Calculated properties

Co2Si in Fm-3m | HSEsol | near-Fermi-level density of states (DOS, window half-width ≈ 0.2 eV) 0.461 states/eV per atom | spin polarisation of the electronic states near the Fermi level -63.21 % | highest spin magnetic moment among all atomic sites 0.727 μ_B
HfTaIr2 in Pm | r2SCAN meta-GGA | near-Fermi-level density of states (DOS, window half-width ≈ 0.2 eV) 0.533 states/eV per atom | Fermi velocity averaged over the Fermi surface 4.190 10⁵ m/s | isotropically averaged Drude plasma energy 4.202 eV | product of resistivity and electron mean free path, averaged over directions 13.97 10⁻¹⁶ Ω m²